Task: estimate the r²SCAN on HSE06 geometries result for Fe on Ga's site next to In on Ga's site in wurtzite GaN in P63mc (charge +1, spin 2, about Cs symmetry, nucleus: Ga with 4 N at 1.93 to 1.99 Å, 3.16 Å from the atom with the most spin, mean of 2 alike) (remark: the isotropic part lacks core polarization; in a test radical the isotropic part was over 25% off the all-electron value).
Answer: isotropic hyperfine parameter a(⁶⁹Ga) 13.7 MHz and Ga-69 dipolar hyperfine constant A$_{dip}$ (A∥ = A$_{iso}$ + 2A_dip) 1.06 MHz

Task: estimate the DD-PBE0 on HSE06 geometries result for a substitutional C impurity at the O site complexed with a substitutional Fe impurity at the Ga site in β-Ga$_2$O$_3$ in C2/m, #12 (charge +3, spin 2, on the Ga site with 6 O at a mean 2.00 Å and the O site with 3 Ga at a mean 1.87 Å, about Cs symmetry, nucleus: Ga with 4 O at 1.79 to 1.92 Å, 2.8 Å from the atom with the most spin, mean of 2 alike) (remark: the isotropic part lacks core polarization).
Answer: isotropic hyperfine parameter a(⁶⁹Ga) 1.32 MHz and Ga-69 dipolar hyperfine constant A$_{dip}$ (A∥ = A$_{iso}$ + 2A_dip) 0.73 MHz